Computed values

compound  case  functional  remark  result
a-InGaZnO (In:Ga:Zn = 1:3:6)  In atom (neighbours O at 2.05, 2.08, 2.16, 2.22 and 2.22 Å; nearest metal Zn at 2.97 Å; 2.37 Å from the defect) at an O vacancy (charge +2; the missing O was bonded to 1 In and 3 Zn; nearest metals Zn at 2.2 Å, Zn at 2.2 Å, Zn at 2.3 Å, In at 2.4 Å and Zn at 3.0 Å)  HSE06 ΔSCF on r2SCAN geometries  not checked against measurements; a learned potential made the glass; includes a lasting rearrangement of the glass; without the cell's charged background, about 0.2 eV higher per unit of positive charge  XPS chemical shift ΔE$_{b}$ of the In 3d level relative to its mean in the defect-free film 0.17 eV
isolated TiO$_{2}$(101) slab of 6 cation layers cleaved from bulk anatase (I41/amd)  2×1 cell, bare, doped with 2 Lu for Ti and 1 O vacancy per 39 Å² cell, dopants in the outermost cation layer  r2SCAN+rVV10  not checked against measurements  solution energy (taking up bixbyite Lu2O3 and giving off rutile TiO2) 0.863 eV per Lu; Δ(E$_{vac}$,near − E$_{vac}$,far) on doping (faces near to and far from the dopants) -1.04 eV